Simulation summary

[binary-encounter-Bethe (BEB) theory on Hartree-Fock orbitals with an ωB97M-V threshold] gaseous TaCl2(NMe2), name: dichloro(dimethylamido)tantalum (remark: not checked against measurements; Hartree-Fock's electronic state may differ from DFT's; a ground state's spin is unsure; spin-contaminated): electron-impact ionization rate coefficient (Maxwellian electrons, kT = 2 eV) = 1.3e-15 m³/s, electron-impact ionization rate coefficient (Maxwellian electrons, kT = 3 eV) = 6.6e-15 m³/s, electron-impact ionization rate coefficient (Maxwellian electrons, kT = 5 eV) = 3.2e-14 m³/s, electron-impact ionization rate coefficient (Maxwellian electrons, kT = 10 eV) = 1.4e-13 m³/s
[HISS] N_O in low-density a-InGaZnO4 (5.53 g/cm³), on the site of the oxygen atom that had bonds of 1.86, 1.96 and 2.11 Å to Ga, Zn and In, E_F at the bottom of the conduction band, with respect to ½N2 and ½O2 (remark: a learned potential made the glass; not checked against measurements, and a related check on crystals missed; a single hole may be bound too weakly; one site in one model): formation energy (charge 0) = 4.50 eV
[PBEsol] GaAs [F-43m], ordered alloy formed by replacing 1 out of every 8 Ga atoms with Si, neutral Ga7SiAs8 supercell, space group F-43m, uniaxial tension along [111], all other stress components relaxed: true tensile stress (at 1% tensile strain) = 0.70 GPa, true tensile stress (at 2.5% tensile strain) = 2.03 GPa, true tensile stress (at 5% tensile strain) = 4.40 GPa, true tensile stress (at 7.5% tensile strain) = 6.67 GPa, true tensile stress (at 10% tensile strain) = 8.64 GPa, true tensile stress (at 12.5% tensile strain) = 10.2 GPa
[r²SCAN ΔSCF on r²SCAN+rVV10 geometries] H-covered Ru(0001) (θ = 1 ML, fcc sites), Ru atom (bonded to 4 O) of intact adsorbed RuO4, areal coverage of 0.99 per square nanometer (remark: its lab check passed, but had no case like this; at best metastable, as a reacted form is lower; less sure for a transition metal in a compound): core-level Ru 3d5/2 binding energy (from the Fermi level, calibrated to one measured line) = 283.49 eV, core-level Ru 3d5/2 binding-energy shift (relative to the substrate's own line) = 3.49 eV, initial-state part of the Ru 3d5/2 shift (relative to the substrate's own line) = 3.41 eV, final-state (screening) part of the Ru 3d5/2 shift (relative to the substrate's own line) = 0.08 eV
[r²SCAN ΔSCF on r²SCAN+rVV10 geometries] bare TiN(100), Si atom (bonded to H and 3 Cl, and to N of the surface) of intact adsorbed SiHCl3, coverage 0.86 per nm² (remark: not checked against measurements; at best metastable, as a reacted form is lower): core-level Si 2p3/2 binding-energy shift (relative to Si bonded to H and 3 Cl in gaseous SiHCl3, after adding the adsorbate-free surface's work function) = -4.90 eV, initial-state part of the Si 2p3/2 shift (relative to Si bonded to H and 3 Cl in gaseous SiHCl3, after adding the adsorbate-free surface's work function) = -1.09 eV, final-state (screening) part of the Si 2p3/2 shift (relative to Si bonded to H and 3 Cl in gaseous SiHCl3, after adding the adsorbate-free surface's work function) = -3.81 eV
[r²SCAN molecular dynamics] clean Cu(111) surface, one impact of a neutral 25 eV Cl atom, 0° off-normal, 0 K slab, initial line of flight 0.71 and 1.90 Å from two Cu atoms of the top layer, depth z positive into the slab from the outermost host atom (remark: one trajectory, not a mean): kinetic energy of the slab (at 37 fs) = 14.02 eV, kinetic energy of the slab (at 48.5 fs) = 14.96 eV, kinetic energy of the slab (at 70.6 fs) = 10.13 eV, kinetic energy of the slab (at 94.6 fs) = 8.03 eV, kinetic energy of the slab (at 107.4 fs) = 6.95 eV, kinetic energy of the slab (at 134.7 fs) = 5.59 eV
[HSE06] baddeleyite-type HfO2, arsenic on the oxygen site (As_O), at the O site with 3 Hf neighbors (average distance 2.08 Å), spin moment 1 μB in the +2 charge state and 0 μB in the +1 charge state, with the +1 charge state in a metastable structure (remark: it has rearranged away from the named sites; one charge is never the lowest (negative U); such values missed their lab check): emission width at 0 K (electron capture at charge +2) = 0.50 eV
[r2SCAN] monoclinic Ga2O3, titanium on the gallium site (Ti_Ga), Ga site (6 × O, 1.94–2.08 Å), q = +1: Bader charge of O (one atom 3.3 Å from the defect's centre) = -1.30 e, Bader charge of Ga (one atom 3.4 Å from the defect's centre) = 1.91 e